DFT results

crystal & symmetry & case & theory & result \\
\hline
AcSnGe & Cmcm & face: (0 1 0) & DFT (r2SCAN) & surface energy γ of the (010) face with its energetically favored termination 0.49 J m⁻²; WF of the (010) termination with the lowest surface energy 4.39 eV \\
ZrGeSi & Cmcm & face: (0 1 0) & DFT (r2SCAN) & surface energy γ of the (010) face with its energetically favored termination 1.39 J m⁻²; WF of the (010) termination with the lowest surface energy 4.18 eV \\
Y3Al & Cmcm & face: (0 1 0), element: Al & DFT (r2SCAN) & surface energy γ of the (010) face with its energetically favored termination 0.94 J m⁻² \\
Ta3Be2Si & Cmcm & face: (0 1 0) & DFT (r2SCAN) & surface energy γ of the (010) face with its energetically favored termination 2.70 J m⁻²; WF of the (010) termination with the lowest surface energy 4.59 eV \\